{"formula": "bare Pnma-NiSi(010) (shortest cell edge along b)", "case": "surface Ni atom (bonded to 4 Si, and to Ga of the adsorbate; 0.1 Å above the adsorbate-free surface's top heavy atom) beside reacted GaEt3 (split into C2H5Ga (on Ni) and 2 × C2H5 (on Si)), θ = 0.89 nm⁻²", "xc": "RPBE ΔSCF on r2SCAN+rVV10 geometries", "remark": "its lab check passed, but had no case like this; the thin slab distorts; the surface is metastable, as it has a lower form; its calibration, in a metal, may not carry over; other products may be lower", "Ni 2p3/2 core-electron binding energy (CEBE) from EF on a scale anchored to one measured line [eV]": 853.26}
{"formula": "pristine NiAl (110) facet", "case": "surface Ni atom (bonded to 6 Al and 4 Ni, and to Ti of the adsorbate; 0.1 Å below the adsorbate-free surface's top heavy atom) beside reacted TiI4 (split into I3Ti (on Ni) and I (on Al and Ni)), θ = 1.08 nm⁻²", "xc": "PBEsol ΔSCF on r2SCAN+rVV10 geometries", "remark": "its lab check passed, but had no case like this; other products may be lower", "Ni 2p3/2 core-electron binding energy (CEBE) from EF on a scale anchored to one measured line [eV]": 853.27, "Ni 2p3/2 binding energy shift relative to the substrate peak [eV]": 0.40}